Calculated properties

Formula & Space group & Case & Method & Remark & Result \\
\hline
cubic Sc2O3 & Ia-3 & Zr on Sc's site, on the 8a site with 6 O neighbours at a mean 2.12 Å, with the pure elements as reservoirs & HSE06 & a hybrid suits this metal reservoir poorly; not checked against measurements & formation energy with Fermi level in mid gap -0.25 eV; most stable charge with Fermi level in mid gap 1 e; formation energy with Fermi level at valence band top (charge +1) -3.11 eV; formation energy with Fermi level at valence band top (charge 0) 1.98 eV; formation energy with Fermi level at valence band top (charge -1) 7.24 eV \\
anatase titanium dioxide & - & gold substituting for titanium (AuTi), each chemical potential set to the energy per atom of the pure element & rev-vdW-DF2 with HSE06 band edges & not checked against measurements & formation energy with Fermi level in mid gap 11.17 eV; most stable charge with Fermi level in mid gap 1 e \\
tetragonal BaTiO3 & P4mm & Sb on Ti's site, with the pure elements as reservoirs & rev-vdW-DF2 with HSE06 band edges & the perfect host is probably unstable at 0 K; not checked against measurements & formation energy with Fermi level in mid gap 5.06 eV; most stable charge with Fermi level in mid gap 1 e \\
zinc-blende silicon carbide & - & titanium substituting for silicon (TiSi), each chemical potential set to the energy per atom of the pure element & rev-vdW-DF2 with HSE06 band edges & not checked against measurements & formation energy with Fermi level in mid gap 1.22 eV; most stable charge with Fermi level in mid gap 0.00 e \\
B3 aluminum antimonide & - & sodium substituting for aluminum (NaAl), each chemical potential set to the energy per atom of the pure element & r2SCAN+rVV10 with HSE06 band edges & not checked against measurements & formation energy with Fermi level in mid gap 1.55 eV; most stable charge with Fermi level in mid gap -1 e \\
HfZrO$_{4}$ (HZO) & Cmmm, no. 65 & nitrogen substituting for oxygen (NO), occupying the 4g lattice site, whose first shell has 1 hafnium and 2 zirconium atoms at 2.10 Å on average, with atoms taken from and returned to the pure elements & r2SCAN with HSE06 band edges & not checked against measurements & formation energy with Fermi level in mid gap 4.62 eV; most stable charge with Fermi level in mid gap -1 e \\
zinc-blende AlP & F-43m & Be on Al's site, with the pure elements as reservoirs & HSE06 & not checked against measurements & formation energy with Fermi level in mid gap 1.25 eV; most stable charge with Fermi level in mid gap -1 e; formation energy with Fermi level at valence band top (charge 0) 2.19 eV; formation energy with Fermi level at valence band top (charge -1) 2.39 eV \\
h-boron nitride & P6$_{3}$/mmc, no. 194 & niobium substituting for boron (NbB), each chemical potential set to the energy per atom of the pure element & rev-vdW-DF2 with HSE06 band edges & not converged with the cell's size; not checked against measurements & formation energy with Fermi level in mid gap 5.89 eV; most stable charge with Fermi level in mid gap 1 e \\
alpha-SnO & P4/nmm & Ge on Sn's site, with the pure elements as reservoirs & r2SCAN+rVV10 with HSE06 band edges & an unsure finite-size correction; not checked against measurements & formation energy with Fermi level in mid gap 0.66 eV; most stable charge with Fermi level in mid gap 0.00 e \\
Al$_{7}$ScN$_{8}$ & Cm, no. 8 & ruthenium substituting for aluminum (RuAl), ordered compound, not a random alloy, Wyckoff site 2a, 4 × N at d$_{avg}$ = 1.91 Å, Δμ$_{i}$ = 0 for every element i (relative to the pure element) & r2SCAN with HSE06 band edges & not checked against measurements & formation energy with Fermi level in mid gap 6.08 eV; most stable charge with Fermi level in mid gap 1 e \\
2H-molybdenum disulfide & P6$_{3}$/mmc, no. 194 & titanium substituting for molybdenum (TiMo), each chemical potential set to the energy per atom of the pure element & HSE06 & a hybrid suits this metal reservoir poorly; not checked against measurements & formation energy with Fermi level in mid gap -0.90 eV; most stable charge with Fermi level in mid gap -1 e; formation energy with Fermi level at valence band top (charge -1) -0.17 eV; formation energy with Fermi level at valence band top (charge -2) 0.66 eV \\
Cu2O & Pn-3m & K on Cu's site, with the pure elements as reservoirs & rev-vdW-DF2 with HSE06 band edges & not converged with the cell's size; not checked against measurements & formation energy with Fermi level in mid gap -0.69 eV; most stable charge with Fermi level in mid gap 0.00 e \\
ZrSiO$_{4}$ (zirconium silicate) & I4$_{1}$/amd, no. 141 & lithium in an interstitial position (Li$_\text{i}$), each chemical potential set to the energy per atom of the pure element & HSE06 & a lower state may be missing; not checked against measurements & formation energy with Fermi level in mid gap -1.34 eV; most stable charge with Fermi level in mid gap 1 e; formation energy with Fermi level at valence band top (charge +1) -4.56 eV; formation energy with Fermi level at valence band top (charge 0) 1.21 eV \\
α-germanium & - & substitutional sulfur atom (SGe), each chemical potential set to the energy per atom of the pure element & r2SCAN with HSE06 band edges & an unsure finite-size correction; not checked against measurements & formation energy with Fermi level in mid gap 1.47 eV; most stable charge with Fermi level in mid gap 1 e \\
hexagonal La2O3 & P-3m1 & As on La's site, with the pure elements as reservoirs & rev-vdW-DF2 with HSE06 band edges & not checked against measurements & formation energy with Fermi level in mid gap 6.03 eV; most stable charge with Fermi level in mid gap 0.00 e \\
monoclinic zirconia & - & arsenic substituting for oxygen (AsO), at the 4e position with 3 Zr and 1 O nearest neighbours, average bond length 2.21 Å, with elemental reservoirs & rev-vdW-DF2 with HSE06 band edges & not checked against measurements & formation energy with Fermi level in mid gap 7.56 eV; most stable charge with Fermi level in mid gap 1 e \\